## Sc2CrReCSi2 in P1
DFT (PBEsol) results
density of states within about 0.4 eV of the Fermi level: 0.544 states/eV per atom

## HfFe4Al in F-43m, V substituting for Hf, 1 in 4
r2SCAN meta-GGA results
remark: doubtful
density of states within about 0.4 eV of the Fermi level: 0.649 states/eV per atom
spin polarisation near the Fermi level: -12.47 %
net spin moment of the cell: 29.23 μB
largest spin moment on one atom: 2.371 μB

## Zr3Zn3N in Fd-3m, Ga substituting for Zn (12-fold site), 1 in 12
vdW-DF-cx results
density of states within about 0.4 eV of the Fermi level: 0.648 states/eV per atom

## tetragonal Cu<sub>4</sub>Ag<sub>3</sub>LiBa<sub>4</sub>As<sub>8</sub> in I-42m
HSE06 hybrid DFT results
density of states within about 0.4 eV of the Fermi level: 0.293 states/eV per atom
energy of mixing from BaAgCuAs2 and BaLiCuAs2 in the P4/nmm structure: -6.261 meV/atom